Calculated properties

Q: What does WC give for NaSeO4 [P-1] (remark: doubtful: it includes the strain energy of another functional's geometry)?
A: The formation enthalpy is -0.92 eV/atom.

Task: estimate the HSE06 result for FePdNi6 [P4/mmm] (remark: doubtful).
Answer: formation enthalpy -0.14 eV/atom

Task: estimate the r²SCAN result for tetragonal NaAuF₄ (sodium gold fluoride) [P4/mmm, #123].
Answer: formation enthalpy -1.54 eV/atom

Q: What does r²SCAN give for tetragonal U₂RuC₂ (uranium ruthenium carbide) [I4/mmm, #139] (remark: doubtful)?
A: The formation enthalpy is -0.37 eV/atom.

Q: What does PET-OMAD-S (machine-learned potential) give for CaSe2 [C2/c]?
A: The formation enthalpy is -1.28 eV/atom.

Q: What does BEEF-vdW give for orthorhombic intermetallic La₂Ag₃Pd [Pmm2, #25]?
A: The formation enthalpy is -0.43 eV/atom.

Task: estimate the PET-OMat-S (machine-learned potential) result for rhombohedral TiGaBr₆ (titanium gallium bromide) [R3̄, #148].
Answer: formation enthalpy -1.05 eV/atom

Q: What does PBEsol give for Ca2MgPt4Al3 [P-4m2]?
A: The formation enthalpy is -0.93 eV/atom.